Calculated properties

With PBEsol ΔSCF on r2SCAN+rVV10 geometries, we obtain for a surface Si atom (bonded to 3 Si, and to Hf of the adsorbate; 0.3 Å above the adsorbate-free surface's top heavy atom) beside reacted HfCl4 (split into Cl3Hf (on Si) and Cl (on Si)) on bare Si(111), with adatoms and rest atoms (2×2) (adsorbed at a surface density of 0.65 × 10¹⁴ per cm²) (remark: its lab check passed, but had no case like this; the real surface's full reconstruction is left out; other products may be lower) a Si 2p3/2 core-electron binding energy (CEBE) from the adsorbate-free substrate's vacuum level on a scale anchored to one measured line of 104.56 eV and a Si 2p3/2 BE shift from the substrate signal of 0.34 eV.
Calculations on a surface Si atom (bonded to 3 O, and to N of the adsorbate; 1.3 Å below the adsorbate-free surface's top heavy atom; one of 3 alike) beside reacted Hf(NEtMe)4 (split into C6H16HfN2 (on O and Si) and 2 × C3H8N (on Si)) on dehydrated amorphous SiO<sub>2</sub> surface exposing strained silicon atoms and bearing 1.4 free OH groups per square nanometer (adsorbed at a surface density of 0.69 × 10¹⁴ per cm²) with PBEsol ΔSCF on r2SCAN+rVV10 geometries (remark: its lab check passed, but had no case like this; one small patch, and a learned potential made the glass; the surface is metastable, as it has a lower form; other products may be lower) yield a Si 2p3/2 core-electron binding energy (CEBE) from the adsorbate-free substrate's vacuum level on a scale anchored to one measured line of 107.50 eV and a Si 2p3/2 BE shift from the substrate signal of -1.07 eV.